Computed values

Q: What does a hydrogen-like model (on r²SCAN's band mass) give for a F interstitial in SnCdCu2Se2S2 [C2, #5] (remark: a hydrogen-like estimate)?
A: The acceptor energy level E_A measured from the top of the valence band is 0.04 eV and the depth of the defect's deepest level from the nearer band edge is 0.04 eV.

Task: estimate the r²SCAN, against HSE06's band edges result for interstitial Be in scheelite-type BaMoO4 [I41/a].
Answer: acceptor energy level E_A measured from the top of the valence band 5.32 eV and depth of the defect's deepest level from the nearer band edge 2.08 eV